At the DFT-r2SCAN level, BaSbAs (P3m1, #156) shows a formation energy per atom of -0.85 eV atom⁻¹.
At the DFT-r2SCAN level, ordered Ba₀.₇₅Sr₀.₂₅TaIr (I4mm, #107) shows a formation energy per atom of -0.39 eV atom⁻¹.